DFT results

HSE06 on r2SCAN geometries predicts that an O atom (neighbours Ga at 1.95 Å (which has 5 O), Zn at 2.04 Å (4 O), In at 2.25 Å (5 O), In at 2.42 Å (6 O); 2.68 Å from the defect) at an O vacancy (charge +1; the missing O was bonded to 3 In and 1 Zn; nearest metals In at 2.1 Å, Zn at 2.2 Å, In at 2.6 Å, In at 3.1 Å and In at 3.3 Å) in amorphous InGaZnO4 cooled from the melt at 3 K/ps (remark: a learned potential made the glass; it may ionize in a larger cell; this form is never the stable one in HSE06) has a site-projected s spin magnetisation (PAW sphere) of 0.011 electrons and a p-orbital spin population in the atom's PAW sphere of 0.028 electrons.